Computed values

bare TiN(100) slab, reaction [CH3O3S]* + Ru(tmm)(CO)3 → [CH3O3S]Ru(tmm)(CO)2* + CO (Ru(tmm)(CO)3 = tricarbonyl(trimethylenemethane)ruthenium) at a full inhibitor layer of methanesulfonic acid (bound by MeSO3H → CH3SO3* + ½ H2; 5.6 per nm²), 1.78 nm² cell, gas at 10 Pa | transition-state theory on rev-vdW-DF2//r2SCAN+rVV10 (remark: not checked against measurements; its electronic state is in doubt; with estimated vibrations) | common logarithm of the net per-site reaction rate in s⁻¹ at 150 °C, competition from other reactions ignored -20.9 | common logarithm of the net per-site reaction rate in s⁻¹ at 250 °C, competition from other reactions ignored -17.3 | common logarithm of the net per-site reaction rate in s⁻¹ at 350 °C, competition from other reactions ignored -14.9
a-HfO₂ slab with 6.7 surface OH per nm², reaction HfCl4 → HfCl3* + Cl* at a full inhibitor layer of butyl(dimethylamino)dimethylsilane (bound by SiMe2(nBu)(NMe2) + H* → SiC6H15* + C2H7N; 2.5 per nm²), less one molecule per cell,, 1.19 nm² cell, gas at 10 Pa | transition-state theory on rev-vdW-DF2//r2SCAN+rVV10 (remark: not checked against measurements; an unconfirmed saddle; one patch of a glass that a learned potential made; the product can fall back, so it assumes a further step that takes 1 s; with estimated vibrations) | common logarithm of the net per-site reaction rate in s⁻¹ at 150 °C, competition from other reactions ignored -7.2 | common logarithm of the net per-site reaction rate in s⁻¹ at 250 °C, competition from other reactions ignored -6.3 | common logarithm of the net per-site reaction rate in s⁻¹ at 350 °C, competition from other reactions ignored -7.3